- orthorhombic NaMgPO4·H2O [Pmn21, orthorhombic]: r2SCAN E_form -2.19 eV per atom
- monoclinic Mn2Cl5 [P21, monoclinic]: r²SCAN+U atomic volume 23.6 Å³/atom